Task: estimate the scalar-relativistic CCSD(T) result for a two-atom system of uncharged P and Sb in free space (lowest state found, referenced to the free atoms) (remark: not checked against measurements).
Answer: E$_{int}$ at R = 0.25 Å 8130.9 eV, E$_{int}$ at R = 0.3 Å 5429.4 eV, E$_{int}$ at R = 0.35 Å 3750.1 eV, E$_{int}$ at R = 0.45 Å 1907.4 eV, E$_{int}$ at R = 0.5 Å 1418.6 eV and E$_{int}$ at R = 0.6 Å 840.3 eV

Task: estimate the scalar-relativistic Hartree-Fock result for a two-atom system of uncharged Ru and Re in free space (lowest state found, referenced to the free atoms) (remark: not checked against measurements).
Answer: E$_{int}$ at R = 0.8 Å 657.8 eV, E$_{int}$ at R = 0.9 Å 387.5 eV and E$_{int}$ at R = 1 Å 231.6 eV

Task: estimate the scalar-relativistic PBE0 result for a two-atom system of uncharged Li and Ti in free space (lowest state found, referenced to the free atoms) (remark: not checked against measurements).
Answer: E$_{int}$ at R = 2.2 Å -0.340 eV

Q: What does scalar-relativistic MP2 give for a two-atom system of uncharged Tc and I in free space (lowest state found, referenced to the free atoms) (remark: not checked against measurements; less sure, as one determinant describes the pair poorly)?
A: The E$_{int}$ at R = 2.4 Å is -2.437 eV.